amorphous oxide with a metal composition of In:Ga:Zn = 2:1:1, H atom (neighbours In at 1.78 Å (which has 3 O), In at 2.12 Å (5 O); nearest O at 2.61 and 2.70 Å) at an O vacancy with one H 2.3 Å away (charge 0; as H on metal; the missing O was bonded to 4 In; the metals nearest to the vacant site are In at 1.9 Å, In at 2.3 Å, In at 2.6 Å, In at 2.8 Å and In at 3.5 Å) | LAK on r²SCAN geometries (remark: a learned potential made the glass; this form is never the stable one in HSE06) | s-like net spin within the atom's PAW radius 0.010 electrons
SrTiO$_3$ in the cubic Pm-3m structure with 1.23% of the O atoms replaced by F (6.2×10²⁰ cm⁻³), periodic charge-neutral doping, pristine r2SCAN lattice constants, SOC not included | LAK on r²SCAN geometries (remark: not checked against measurements; forms that distort the whole host were lower) | Fermi energy measured from the bottom of the conduction band for rigid filling of the undoped host bands with as many electrons 0.108 eV | Fermi-level density of states N(E$_F$) for the same number of electrons in rigid host bands 9.5e+21 per eV per cm³
reaction Cu(dmap)* → Cu* + dmap* on Al/Cu-terminated η2-CuAl(001) (axes b < c < a), dmap: 1-dimethylamino-2-propoxide | r²SCAN+rVV10//rev-vdW-DF2 (remark: this method puts whole depositions too far uphill) | ΔE$_{rxn}$ (species adsorbed separately) 0.34 eV
bilayer of H-WSTe (S-W-Te from the bottom) sliding from AbA BaB to AbA CbC stacking, stacking sequence read from the bottom up, capital letters denote anions | LDA (remark: not checked against measurements; rough, as the gap is nearly or fully closed) | change in the electrostatic potential step (top vacuum minus bottom vacuum) -73.1 mV | switchable out-of-plane polarization P_2D (half the absolute change in dipole per area) 0.323 pC/m | energy barrier for sliding out of AbA BaB stacking 43.67 meV per unit cell | area-normalised barrier to interlayer sliding from AbA BaB stacking 4.631 meV Å⁻² | lateral sliding barrier from the AbA CbC-stacked structure 1.72 meV per unit cell | maximum interlayer shear stress τ$_{max}$ (from AbA BaB stacking) 882 MPa